## wurtzite GaAs(10-10) surface
r2SCAN meta-GGA results
ionisation energy: 5.09 eV
measured: GaAs (F-43m): ionisation energy = 5.4 eV

## ThP (Fm-3m)
r2SCAN meta-GGA results
theoretical density: 8.64 g/cm³
energy relative to competing phases: -310 meV per atom
crystal binding energy relative to isolated atoms: 6.40 eV per atom
density of states at the Fermi level: 0.60 per eV per atom
measured: density = 8.81 g/cm³ (cubic), cohesive energy = 1270 kJ/mol (heats of formation)

## stannite CuZn2InS4 (I-42m)
r2SCAN meta-GGA results
theoretical density: 4.46 g/cm³
energy relative to competing phases: 5 meV per atom
crystal binding energy relative to isolated atoms: 3.44 eV per atom

## CuTa2O6 (P42/mnm)
r2SCAN meta-GGA results
cell volume per atom: 11.3 Å3/atom

## Y3HfN4 (C2/m)
r2SCAN meta-GGA results
theoretical density: 7.60 g/cm³
energy relative to competing phases: 2 meV per atom
crystal binding energy relative to isolated atoms: 6.71 eV per atom
density of states at the Fermi level: 0.15 per eV per atom

## rhombohedral CeAg8Te6 (R-3, rhombohedral)
r²SCAN+rVV10 results
formation energy from the elements: -0.35 eV per atom

## orthorhombic Ni5Al3(110) surface (Cmmm, orthorhombic), without spin polarization
r2SCAN meta-GGA results
workfunction: 4.65 eV

## sapphire (Al2O3)
HSE06 hybrid DFT results
computed smallest direct band-gap energy Eg,dir: 8.16 eV
measured: band gap = 9.0 eV (sapphire)

## triclinic Lu4Zr3O12 (P-1, triclinic)
r2SCAN meta-GGA results
ε_elec from r2SCAN: 4.29

## rhombohedral MnCo2Al4(11-20) surface (R-3m, rhombohedral)
r2SCAN meta-GGA results
surface energy γ: 1.95 J m-2

## orthorhombic KAuO2(010) surface (Pmmm, orthorhombic)
r2SCAN meta-GGA results
remark: may be polar
surface energy γ: 1.03 J m-2

## tetragonal Ac2Co2O3Se2 (I4/mmm, tetragonal)
r2SCAN meta-GGA results
magnetization M: 0.00 μ_B/atom

## orthorhombic CeHfNi2 (Amm2, orthorhombic)
r2SCAN meta-GGA results
rigidity modulus: 35 GPa
Young's modulus E: 95 GPa

## BI3 (P63/m), (0001) surface
r²SCAN+rVV10 results
surface energy γ: 0.10 J m-2

## RhSn3 (Cmce)
r2SCAN meta-GGA results
magnetization M: 0.00 μ_B/atom

## orthorhombic Hf6NiAl2(010) surface (Ama2, orthorhombic), without spin polarization
r2SCAN meta-GGA results
surface energy γ: 2.08 J m-2